Crystal & Symmetry & System & Functional & Remark & Result \\
\hline
TiNb$_{3}$Ni$_{4}$ & I4mm & - & PET-OMat-S (machine-learned potential) & - & formation energy -0.2 eV/atom \\
LaCuCoP2 & I-4m2 & (100) surface, 5.9 Å film & HSEsol & - & net magnetic moment 0.2 μB/atom \\
TiFe2Al5 & I4/mmm & (100) surface, 9.8 Å film & r²SCAN+rVV10 & - & density of states within about 0.2 eV of the Fermi level 0.436 states/eV per atom; spin polarisation near the Fermi level -23.73 %; largest spin moment on one atom 2.674 μB \\
In$_{5}$GaPAs$_{5}$ & Cm & - & GGA-PBEsol & - & formation energy -0.2 eV/atom \\
Hf2TiN2O3 & Amm2 & neutral Hf vacancy (site 2 of 3), 48-atom cell & HLE16 & - & computed gap between filled and empty levels 0.000 eV \\
YScCSe & P6$_{3}$mc & - & PET-OMat-S (machine-learned potential) & - & elastic constant C44 72.21 GPa; Poisson's ratio (Hill average) 0.222; longitudinal speed of sound in a polycrystal 6.240 km/s; transverse speed of sound in a polycrystal 3.731 km/s; elastic Debye temperature 465.5 K \\
Al4Ga4SeSTe10 & P1 & - & r²SCAN0 & doubtful & computed band gap 1.8 eV \\
CrPdAu$_{2}$ & P4/mmm & neutral Pd-on-Cr antisite, 32-site supercell, all Δμ = 0 relative to the elemental phases & GGA-PBEsol & - & formation energy -0.4 eV \\
Sc6InAlN8 & P-42m & neutral Sc vacancy (site 2 of 3), 32-atom cell & mBEEF & - & net spin moment of the cell 1 μB; largest spin moment on one atom 0.170 μB \\
Lu$_{2}$SiGeO$_{7}$ & Cm & - & LDA & - & hole mass (harmonic mean over directions) 2.794 m_e \\
Ni$_{2}$CuAl (100) & I$\bar{4}$m2 & 5.3 Å thick & GGA-PBEsol & - & density of states within about 0.2 eV of the Fermi level 0.784 states/eV per atom \\
Cd$_{4}$Sn$_{2}$SeS$_{7}$ & Pm & - & GGA-PBEsol & - & volume 26 Å³/atom \\
BaRh$_{6}$Si$_{4}$ & P$\bar{6}$m2 & - & HSE & - & elastic constant C33 287.9 GPa; elastic constant C44 97.44 GPa; Poisson's ratio (Hill average) 0.308 \\
Mg$_{2}$Au$_{3}$Bi (101) & P4/mmm & 9.5 Å thick & GGA-PBEsol & - & density of states within about 0.2 eV of the Fermi level 0.437 states/eV per atom \\
MgSc3Pd2 & P4/mmm & - & GGA-PBEsol & - & bulk modulus 80 GPa \\
MgNb$_{2}$S$_{4}$ (100) & Pnnm & 14.3 Å thick & r²SCAN & - & work function 4.7 eV \\